* tetragonal LaAuAl3 (space group No. 107), (1 0 0) facet, 8.8 Å slab: r²SCAN (remark: doubtful: it includes the strain energy of another functional's geometry) surface energy per unit area 1.34 J m-2
* cubic PtNiSi (space group No. 216), (1 1 0) facet, 5.8 Å slab: DFT-LDA (remark: doubtful: it includes the strain energy of another functional's geometry) surface energy per unit area 2.00 J m-2
* LiSbTe2 (space group P-3m1), (11-20) surface, 8.5 Å film: r2SCAN+rVV10 (remark: doubtful: it includes the strain energy of another functional's geometry) surface energy per unit area 0.45 J m-2
* δ′-Ti2N (space group I41/amd), (110) surface, 4.4 Å film: GGA-PBEsol surface energy per unit area 3.00 J m-2
* L10 NiFe, (1 1 0) facet, 5.3 Å slab: DFT-LDA (remark: doubtful: it includes the strain energy of another functional's geometry) surface energy per unit area 3.00 J m-2
* In2AlPSb2 (space group P3m1), (11-20) surface, 4.4 Å film: DFT-LDA (remark: doubtful: it includes the strain energy of another functional's geometry) surface energy per unit area 0.42 J m-2
* CsCl-type RhIn (space group Pm-3m), (110) surface, 6.8 Å film: MACE-MPA-0 (machine-learned potential) surface energy per unit area 1.13 J m-2
* tetragonal BaSrCl4 (space group No. 123), (1 0 1) facet, 16.3 Å slab: PBEsol+D3 surface energy per unit area 0.33 J m-2
* trigonal HgZnTe2 (space group No. 156), (11-20) facet, 8.9 Å slab: PET-MAD-S 1.6 (machine-learned potential) surface energy per unit area 0.20 J m-2
* hexagonal WSiC2 (space group No. 186), (11-20) facet, 7.8 Å slab: PET-OMat-S (machine-learned potential) surface energy per unit area 1.94 J m-2
* monoclinic CoAl (space group No. 12), (0 0 1) facet, 3.9 Å slab: r²SCAN (remark: doubtful: it includes the strain energy of another functional's geometry) surface energy per unit area 2.00 J m-2
* monoclinic MgAl4 (space group No. 12), (0 0 1) facet, 12.5 Å slab: AM05 (remark: doubtful: it includes the strain energy of another functional's geometry) surface energy per unit area 1.25 J m-2
* orthorhombic PdNiGeSi (space group No. 31), (1 0 0) facet, 5.1 Å slab: GGA-PBE surface energy per unit area 1.23 J m-2
* rhombohedral CdSnPAs (space group No. 160), (11-20) facet, 4.2 Å slab: PET-OMat-S (machine-learned potential) surface energy per unit area 0.31 J m-2
* Al3As2Sb (space group I-4m2), (100) surface, 4.2 Å film: SevenNet-l3i5 (machine-learned potential) surface energy per unit area 0.50 J m-2
* trigonal InGaN2 (space group No. 156), (11-20) facet, 6.7 Å slab: PET-OMat-S+D3(BJ) (machine-learned potential) surface energy per unit area 1.56 J m-2
* Ga3PAs2 (space group P3m1), (11-20) surface, 5.9 Å film: r2SCAN+D3(BJ) (remark: doubtful: it includes the strain energy of another functional's geometry) surface energy per unit area 0.96 J m-2
* rocksalt ScN, (0 0 1) facet, 13.5 Å slab: PET-MAD-S 1.6+D3(BJ) (machine-learned potential) surface energy per unit area 1.82 J m-2
* trigonal K3BrI2 (space group No. 164), (10-10) facet, 17.2 Å slab: GGA-PBE surface energy per unit area 0.23 J m-2
* trigonal NbSi3C4 (space group No. 156), (11-20) facet, 7.8 Å slab: GGA-PBEsol surface energy per unit area 2.32 J m-2
* orthorhombic Ti2ZnSi (space group No. 47), (1 1 0) facet, 8.9 Å slab: DFT-LDA (remark: doubtful: it includes the strain energy of another functional's geometry) surface energy per unit area 1.99 J m-2
* monoclinic BiSb (space group No. 13), (0 0 1) facet, 6.4 Å slab: PET-MAD-S 1.6 (machine-learned potential) surface energy per unit area 0.16 J m-2
* β-Si3N4, (0001) facet, 7.3 Å slab: non-SCC DFTB (tight binding) surface energy per unit area 1.63 J m-2 [experiment: Si3N4 (phase not stated): mean surface energy 1.8 J/m² (clean powder)]
* RuCoCu2 (space group P3m1), (11-20) surface, 7.7 Å film: PET-OMat-S (machine-learned potential) surface energy per unit area 2.09 J m-2